{"compound": "transition state for H diffusion into Al/Rh-terminated RhAl(110)", "system": "H coverage 1.3 × 10¹⁴ cm⁻², lowest-energy adsorption site ↔ lowest-energy subsurface site no deeper than 2.15 Å", "method": "rev-vdW-DF2", "frozen-host vibration frequency of the hydrogen atom for the softer of its two modes transverse to the path [1/cm]": 1284, "H vib. freq. (fixed host, higher of 2 modes ⊥ to path) [1/cm]": 1331}
{"compound": "PtLi", "space_group": "P-6m2", "system": "grain-boundary-free, perfectly rough surfaces (p = 0), orientationally averaged", "method": "r2SCAN + spin-orbit coupling + a Boltzmann size-effect model", "remark": "not checked against measurements; its bulk resistivity comes from a calculation that missed its lab check", "square-wire resistivity at 295 K and 5 nm linewidth [μΩ-cm]": 46.5, "square-wire resistivity at 295 K and 10 nm linewidth [μΩ-cm]": 27.1, "square-wire resistivity at 295 K and 20 nm linewidth [μΩ-cm]": 17.3, "square-wire resistivity at 295 K and 50 nm linewidth [μΩ-cm]": 11.3}